First-principles data

[PET-OMat-S+D3(BJ) (machine-learned potential)] 1T-HfS2 (P-3m1): volume per atom = 21 A^3/atom
[DFT-PBEsol] AlCuO₈W₂ (C2/c): volume per atom = 10 A^3/atom